Zn₂GeTe₄ (I-42m) (-1.5% uniaxial strain along [100]) was studied in MACE-MPA-0+D3(BJ) (machine-learned potential), where its mean atomic volume equals 29.6 Å3/atom.
Hf₂S₂SeTe (P3m1) was studied in r2SCAN+rVV10, where its ρ equals 6.924 g/cm³, its mean nearest-neighbor separation equals 2.620 angstrom, its a-axis lattice constant equals 3.738 angstrom, its c equals 12.44 angstrom and its average Hf-site bond length (first coordination sphere) equals 2.587 angstrom.
Within optB88-vdW, titanite-type CaGe₂O₅ (C2/c) (remark: doubtful: it includes the strain energy of another functional's geometry) is found to have an E_f of -2.18 eV atom⁻¹.
Within DFT-LDA, Pb₃CdSe₄ (C2/m) is found to have a mean atomic volume of 26.4 Å3/atom.
CoCuPt₈ (Cmmm) was studied in r2SCAN meta-GGA, where its mean atomic volume equals 14.6 Å3/atom.
Within HISS, InGaAl2Sb4 (I-4) is found to have a mean atomic volume of 30.1 Å3/atom.
Within MS-PBEl, Ga₃AlP₂Sb₂ (P3m1) is found to have a mean atomic volume of 25.1 Å3/atom.
L12 FePt3 (Pm-3m) (+3% uniaxial strain along [110], other dimensions held) was studied in HSE06 hybrid DFT (remark: not the ground state), where its min. optical phonon freq. at Γ (imag. as negative) equals 96.14 cm^-1.
Within r2SCAN+SOC, BaLiCuSi (R3m) is found to have a N(E) within ~0.2 eV of EF of 0.317 states/eV per atom and a mean Fermi velocity ⟨vF⟩ of 4.928 10⁵ m/s.
Within HSE06 hybrid DFT, Ba₂CdO₃ (Immm) (on the lattice of Sr2CdO3) is found to have a calculated E_gap of 3.55 eV.
Within DFT-LDA, BaSrGa₂Sn₂ (P4mm) is found to have an E_f of -0.44 eV atom⁻¹.
TiW₂ (Fd-3m) was studied in vdW-DF3-opt1, where its N(E) within ~0.2 eV of EF equals 0.492 states/eV per atom.
PdSb₂ (Pnnm) (+1.2% uniaxial strain along [010]) was studied in r2SCAN meta-GGA, where its distance from Sb to its farthest first-shell neighbor equals 2.877 angstrom and its average lateral strain equals -0.344 %.
Within PBEsol+SOC, VPtSi (Pnma) (remark: not the ground state) is found to have a N(E) within ~0.4 eV of EF of 0.751 states/eV per atom, a largest local magnetic moment (spin contribution) of 0.817 μB and a max. abs. orbital moment on a single atom of 0.023 μB.
Within r2SCANh, Hg₅Zn₂Te₇ (I-4m2) is found to have a calculated Eg^dir of 0.430 eV.
Ga2Al3Sb3As2 (Imm2) was studied in DFT (PBEsol), where its E_f equals -0.21 eV atom⁻¹.
Within HSE06+D3, C₅N₄ (R3c) (at 1 GPa) (remark: without LO-TO splitting) is found to have an ω_max(Γ) of 2455 cm^-1.
Zr₂Co₂Ag (Immm) (+0.75% biaxial strain in the (001) plane) was studied in AM05, where its net magnetization equals 0.10 μB per atom.
Nb₃W₅ (Im-3m) was studied in DFT (PBEsol), where its N(E) within ~0.2 eV of EF equals 0.443 states/eV per atom, its Voigt–Reuss–Hill shear modulus equals 113.5 GPa, its modulus of elasticity (Hill average) equals 298.7 GPa, its C11 equals 450.8 GPa, its C12 equals 178.9 GPa and its C44 equals 100.7 GPa.
Within r2SCAN0+SOC, Ba₂ZrTiO₆ (Fm-3m) (-1.5% uniaxial strain along [111]) is found to have a calculated Eg^dir of 4.882 eV.
Nb₂Tl (I4/mmm) was studied in DFT (PBEsol), where its E_f equals 0.18 eV atom⁻¹.
Within MACE-MPA-0 (machine-learned potential), Sr₂As₂O₂Se₃ (C2/m) is found to have a mean atomic volume of 23.0 Å3/atom.
Cs₂Pb₂Br₃Cl₃ (Cm) was studied in r2SCAN+SOC, where its excess enthalpy over a mechanical mixture of Cmcm CsPbBr₃ and Cmcm CsPbCl₃ equals 2.965 meV atom⁻¹.
Al4Te4BrClI2 (P1) was studied in DSH, where its calculated E_gap equals 3.18 eV.